Crystal & Symmetry & System & Theory & Remark & Result \\
\hline
OH on Rh(211) with 7.5 preadsorbed O atoms per nm² & - & 1.07 nm² cell & r²SCAN+rVV10//rev-vdW-DF2 & the same calculation in rev-vdW-DF2 missed its lab check on clean surfaces; the slab's lower magnetic state isn't used & formation energy ΔE_f with respect to gaseous H2O and H2 -0.20 eV; shift in adsorption energy vs. the clean surface (positive if weaker) 0.50 eV \\
[Mo(cyclo-CCHCHCHCH)(CO)2(NO)] adsorbed on the (110) surface of molybdenum & - & - & rev-vdW-DF2 & this method missed its lab check; a ligand is bound by another atom than usual; some starts fell apart, so it may be short-lived & ΔE_form, energy zero set by solid Mo and CH4, H2O, NH3 and H2 gases 6.10 eV \\
CH3N(CH2)CH2 adsorbed on the Al-terminated RuAl(100) surface & - & - & optB88-vdW//rev-vdW-DF2 & the same calculation in rev-vdW-DF2 missed its lab check & formation energy relative to CH4(g), NH3(g) and H2(g) 1.94 eV \\
CH3O on Ru(0001) in the presence of preadsorbed EtCp (1.9 ligands/nm²) & - & 1.59 nm² cell & RPBE//rev-vdW-DF2 & the same calculation in rev-vdW-DF2 missed its lab check on clean surfaces & formation energy relative to CH4(g), H2O(g) and H2(g) 1.48 eV \\
CH3C adsorbed on Cu(111) & - & - & r²SCAN+rVV10//rev-vdW-DF2 & the same calculation in rev-vdW-DF2 missed its lab check & formation energy ΔE_f with respect to gaseous CH4 and H2 2.94 eV \\
interstitial O in amorphous In-Ga-O with an In/Ga atomic ratio of 3/1 & - & at a site where it rests at charge 0 as a peroxide ion, with O bonded to Ga at 1.96 Å, In at 2.20 Å, and O bonded to Ga at 1.88 Å, In at 2.56 Å, Fermi level at the conduction band minimum, against ½O2 & HSE06 hybrid DFT & a learned potential made the glass; not checked against measurements, and a related check on crystals missed; one site in one model & defect formation energy, q = 0 0.90 eV; defect formation energy, q = -2 -0.43 eV \\
CH3N(C)CH3 on the Al/Rh-terminated (110) surface of RhAl & - & - & rev-vdW-DF2 & this method missed its lab check & formation energy relative to CH4(g), NH3(g) and H2(g) 2.77 eV \\
EtCp adsorbed on Al/Ni-terminated NiAl(110) & - & - & rev-vdW-DF2 & this method missed its lab check & formation energy ΔE_f with respect to gaseous CH4 and H2 6.43 eV \\
atomic H adsorbed on Mo/Si-terminated tetragonal MoSi2(110) & - & - & RPBE//rev-vdW-DF2 & the same calculation in rev-vdW-DF2 missed its lab check & formation energy relative to H2(g) -0.09 eV \\
interstitial O in amorphous Ga-Zn-O with an Ga/Zn atomic ratio of 2/1 & - & at a site where it rests at charge 0 as a peroxide ion, with O bonded to Ga at 1.89 Å, Zn at 2.10 Å, and O bonded to Ga at 1.95 Å, Zn at 2.16 Å, Zn at 2.22 Å, Fermi level at the conduction band minimum, against ½O2 & HSE06 hybrid DFT & a learned potential made the glass; not checked against measurements, and a related check on crystals missed; a single hole may be bound too weakly; one site in one model & defect formation energy, q = -1 -0.19 eV \\
N occupying the oxygen site in a-InGaZnO4 cooled from the melt at 3 K/ps & - & mean over sites, Fermi level at the conduction band minimum, against ½N2 and ½O2 & HISS & a learned potential made the glass; not checked against measurements, and a related check on crystals missed; a single hole may be bound too weakly & defect formation energy, q = 0 4.80 eV \\
CH2NH2/β-Mo2N(001) (mixed Mo/N termination) & - & - & r²SCAN+rVV10//rev-vdW-DF2 & the same calculation in rev-vdW-DF2 missed its lab check; the program warned about an electronic state & formation energy relative to CH4(g), NH3(g) and H2(g) -0.03 eV \\
interstitial O in amorphous In-Ga-Zn oxide (In:Ga:Zn = 2:1:1) & - & at a site where it rests at charge 0 as a peroxide ion, with O bonded to In at 2.25 Å, In at 2.34 Å, and O bonded to In at 2.23 Å, In at 2.29 Å, In at 2.30 Å, Fermi level at the conduction band minimum, against ½O2 & HISS & a learned potential made the glass; not checked against measurements, and a related check on crystals missed; one site in one model & defect formation energy, q = 0 0.74 eV; defect formation energy, q = -2 -1.53 eV \\
SiBrI2 adsorbed on Si-terminated NbSi2(10-12) & - & - & optB88-vdW//rev-vdW-DF2 & the same calculation in rev-vdW-DF2 missed its lab check & ΔE_f [HBr(g)/SiH4(g)/HI(g)/H2(g) reference] -3.62 eV \\
CH2CH adsorbed on the Al-terminated Al3Ta(110) surface & - & - & r²SCAN+rVV10//rev-vdW-DF2 & the same calculation in rev-vdW-DF2 missed its lab check & formation energy ΔE_f with respect to gaseous CH4 and H2 2.46 eV \\
CH2 adsorbed on the Si-terminated CoSi2(111) surface & - & - & RPBE//rev-vdW-DF2 & the same calculation in rev-vdW-DF2 missed its lab check & formation energy ΔE_f with respect to gaseous CH4 and H2 1.18 eV \\
interstitial chlorine in amorphous indium gallium zinc oxide (In:Ga:Zn = 4:1:1) & - & at a site where it rests at charge -1 as a chloride ion, with Cl bonded to Zn at 2.43 Å, In at 2.49 Å, In at 2.70 Å, In at 2.97 Å, Fermi level at the conduction band minimum, against ½Cl2 & HISS & a learned potential made the glass; not checked against measurements; one site in one model & defect formation energy, q = -1 -0.30 eV \\
water interstitial (H2O or 2 OH) in amorphous In-Ga-Zn oxide of atomic ratio In:Ga:Zn = 2:1:2 & - & mean over sites beside voids, Fermi level at the conduction band minimum, against water vapour & DD-PBE0 & a learned potential made the glass; not checked against measurements, and a related check on crystals missed; without dispersion & formation energy (charge 0, as two hydroxyls) -0.71 eV; formation energy (charge 0, as a whole molecule) -0.51 eV \\
SiHCl adsorbed on Si-terminated TiSi2(111) (Strukturbericht C54) & - & - & RPBE//rev-vdW-DF2 & the same calculation in rev-vdW-DF2 missed its lab check; some starts fell apart, so it may be short-lived & formation energy relative to SiH4(g), HCl(g) and H2(g) -0.80 eV \\
CH2CHCH adsorbed on Ir(211) & - & - & r²SCAN+rVV10//rev-vdW-DF2 & the same calculation in rev-vdW-DF2 missed its lab check & formation energy ΔE_f with respect to gaseous CH4 and H2 1.60 eV \\
C2H5 adsorbed on the Si-terminated TaSi2(10-12) surface & - & - & optB88-vdW//rev-vdW-DF2 & the same calculation in rev-vdW-DF2 missed its lab check & formation energy ΔE_f with respect to gaseous CH4 and H2 0.63 eV \\
HfI on Si-terminated HfSi(210) (b < c < a setting) & - & - & r²SCAN+rVV10//rev-vdW-DF2 & the same calculation in rev-vdW-DF2 missed its lab check & formation energy with Hf(s), HI(g) and H2(g) as reference states -1.34 eV \\
Cl on O's site in amorphous In-Ga-Zn oxide (In:Ga:Zn = 3:2:1) & - & mean over sites, Fermi level at the conduction band minimum, against ½Cl2 and ½O2 & DD-PBE0 & a learned potential made the glass; not checked against measurements; some of its traps are shallow in r2SCAN, and may ionise in a larger cell & defect formation energy, q = -1 3.28 eV \\
substitutional chlorine impurity (Cl_O) in an amorphous oxide of In and Zn in the atomic ratio 1:2 & - & at an O site originally bonded to Zn at 1.88 Å, In at 2.03 Å, In at 2.05 Å, Fermi level at the conduction band minimum, against ½Cl2 and ½O2 & HSE06 (relaxed in HSE06) & a learned potential made the glass; not checked against measurements; one site in one model; includes a lasting rearrangement of the glass & defect formation energy, q = +1 1.58 eV \\
atomic C adsorbed on Al/Sc-terminated Al3Sc(111) precovered with 13.8 Al per nm² & - & 1.16 nm² cell & r²SCAN+rVV10//rev-vdW-DF2 & the same calculation in rev-vdW-DF2 missed its lab check on clean surfaces & formation energy ΔE_f with respect to gaseous CH4 and H2 1.38 eV \\
one added water molecule (whole or as two hydroxyls) in amorphous In-Ga oxide (In:Ga = 1:2) & - & at a site beside a void where it rests at charge 0 as two hydroxyls, with O bonded to Ga at 1.92 Å, Ga at 2.12 Å, In at 2.48 Å, and O bonded to Ga at 1.98 Å, Ga at 1.98 Å, Fermi level at the conduction band minimum, against water vapour & r2SCAN meta-GGA & a learned potential made the glass; not checked against measurements, and a related check on crystals missed; without dispersion; one site in one model & defect formation energy, q = 0 -1.31 eV \\
interstitial O near the interface of amorphous HfO2 on amorphous In3GaZn2O8 & - & 5.9 Å into the amorphous HfO2 from interface 1, bonded to 2 Hf + 1 O at charge +2, bonded to 3 Hf at charge -2, Fermi level at the VBM of amorphous In3GaZn2O8, against O2 molecules & HSE06 hybrid DFT & one site in one model; not checked against measurements & formation energy (q = +1) 2.15 eV; formation energy (q = 0) 0.68 eV; formation energy (q = -1) 2.44 eV \\
Ta (tantalum) & No. 229 & neutral single vacancy (V(Ta)) & optB86b-vdW on r²SCAN geometries & not checked against measurements & formation energy 3.19 eV \\
Cl interstitial in amorphous In2O3 & - & at a site where it rests at charge -1 as a chloride ion, with Cl bonded to In at 2.67 Å, In at 2.73 Å, In at 2.75 Å, In at 2.77 Å, In at 2.90 Å, Fermi level at the conduction band minimum, against ½Cl2 & HSE06 (relaxed in HSE06) & a learned potential made the glass; not checked against measurements; one site in one model & defect formation energy, q = -1 -0.06 eV \\
Ru(cyclo[CCHCHCHCH]) adsorbed on Ru/Si-terminated CsCl-type RuSi(110) & - & - & rev-vdW-DF2 & this method missed its lab check & formation energy with Ru(s), CH4(g) and H2(g) as reference states 6.25 eV \\
interstitial fluorine in amorphous indium gallium zinc oxide (In:Ga:Zn = 4:2:3) & - & at a site where it rests at charge -1 as a fluoride ion, with F bonded to Zn at 2.00 Å, In at 2.24 Å, In at 2.25 Å, Fermi level at the conduction band minimum, against ½F2 & HSE06 hybrid DFT & a learned potential made the glass; not checked against measurements; one site in one model & defect formation energy, q = -1 -2.80 eV \\
interstitial N2 in amorphous In-Zn-O (In:Zn = 5:1) & - & at a site beside a void where it rests at charge 0 as an N2 molecule, with N bonded to no metal, and N bonded to no metal, Fermi level at the conduction band minimum, against N2 gas & r2SCAN meta-GGA & a learned potential made the glass; not checked against measurements; without dispersion; one site in one model & defect formation energy, q = 0 1.26 eV \\